Simulation summary

## zinc-blende GaAs
DFT-LDA results
remark: doubtful: it includes the strain energy of another functional's geometry
heat of formation: -0.33 eV/atom
lab value: formation enthalpy -71 kJ/mol (298 K)

## ZnSnN2 in R-3m
DFT (PBEsol) results
heat of formation: 0.18 eV/atom

## Nb2Fe3Co in R-3m
DFT (PBEsol) results
heat of formation: -0.20 eV/atom

## LuCuO2 in P63/mmc
HSE06 hybrid DFT results
heat of formation: -2.50 eV/atom

## Hf3TaN in Pm-3m
SCAN results
remark: doubtful: it includes the strain energy of another functional's geometry
heat of formation: -0.76 eV/atom

## CdInPSe in R3m
PET-MAD-S 1.6 (machine-learned potential) results
heat of formation: -0.55 eV/atom

## LaCu2Au in P4/mmm
DFT (PBEsol) results
heat of formation: 0.03 eV/atom

## Ba3HfSn2O9 in P-3m1
r2SCAN meta-GGA results
heat of formation: -2.88 eV/atom